| Crystal | Space group | Case | Method | Remark | Result |
|---|---|---|---|---|---|
| zincblende AlP | - | +1.6% uniaxial deformation along [110] | PET-OMAD-S (machine-learned potential) | - | atomic volume 20.6 Å3/atom |
| CaNi$_4$Sn$_2$ | I4/mcm | - | GGA-PBE | - | lattice parameter along the a axis 7.688 Å; c 7.876 Å |
| GeBi2Te4 | - | sheet, +1% uniaxial strain in its plane, at right angles to a shortest lattice vector | revPBE | doubtful | valence band maximum below the vacuum level 4.61 eV |
| TlNaI$_2$ | P4/mmm | - | r²SCAN+rVV10 | - | direction-averaged hole mass m$_h$ (harmonic mean) 0.578 m_0 |